DFT results

In₂Ga₂ZnCuO₈ [Pm] (-1% uniaxial strain parallel to [010]) was studied in PBEsol+DMFT, where its largest persistent d-electron local moment in the paramagnet equals 0.928 μB and its maximum equal-time d-shell moment equals 0.967 μB.
Within PBEsol+DMFT, Mn₂Ir₃Zn [P4/mmm] (remark: not the ground state) is found to have a largest persistent d-electron local moment in the paramagnet of 1.281 μB, a maximum equal-time d-shell moment of 2.388 μB and a ratio of the quasiparticle effective mass to the band mass of 2.248.
Within PBEsol+DMFT, Mg₂Fe₂Ge₂N [C2/m] (biaxial ε∥ = +1%, (010) plane) is found to have a largest persistent d-electron local moment in the paramagnet of 0.356 μB, a maximum equal-time d-shell moment of 1.810 μB and a ratio of the quasiparticle effective mass to the band mass of 1.411.
TiTaCoSi₂ [I4̄m2] was studied in PBEsol+DMFT, where its largest persistent d-electron local moment in the paramagnet equals 0.624 μB, its maximum equal-time d-shell moment equals 1.648 μB and its ratio of the quasiparticle effective mass to the band mass equals 1.527.
Within PBEsol+DMFT, BaNiGe₃ [I4mm] is found to have a largest persistent d-electron local moment in the paramagnet of 0.029 μB, a maximum equal-time d-shell moment of 0.975 μB and a ratio of the quasiparticle effective mass to the band mass of 1.101.
Within PBEsol+DMFT, HfNbSeTe3 [Pm] is found to have a largest persistent d-electron local moment in the paramagnet of 0.289 μB, a maximum equal-time d-shell moment of 1.775 μB and a ratio of the quasiparticle effective mass to the band mass of 1.153.
Nb₄Zn [Fmmm] was studied in PBEsol+DMFT, where its largest persistent d-electron local moment in the paramagnet equals 0.107 μB, its maximum equal-time d-shell moment equals 1.755 μB and its ratio of the quasiparticle effective mass to the band mass equals 1.105.
Pd₃Co [P6₃/mmc] (biaxial ε∥ = -0.75%, (0001) plane) was studied in PBEsol+DMFT, where its largest persistent d-electron local moment in the paramagnet equals 1.861 μB and its maximum equal-time d-shell moment equals 2.005 μB.
MnFe₃PtNi₃ [P4̄m2] was studied in PBEsol+DMFT, where its largest persistent d-electron local moment in the paramagnet equals 2.796 μB and its maximum equal-time d-shell moment equals 3.186 μB.
MnFe₂Al₄ [R3̄m] (at a pressure of 15 GPa) was studied in PBEsol+DMFT, where its largest persistent d-electron local moment in the paramagnet equals 2.768 μB and its maximum equal-time d-shell moment equals 3.061 μB.
Within PBEsol+DMFT, Cr₇Pb [I4/mmm] is found to have a largest persistent d-electron local moment in the paramagnet of 0.655 μB, a maximum equal-time d-shell moment of 2.153 μB and a ratio of the quasiparticle effective mass to the band mass of 1.505.
Within PBEsol+DMFT, CaCuO₂ [Cmmm] (+1% uniaxial strain parallel to [001]) is found to have a largest persistent d-electron local moment in the paramagnet of 0.779 μB and a maximum equal-time d-shell moment of 0.915 μB.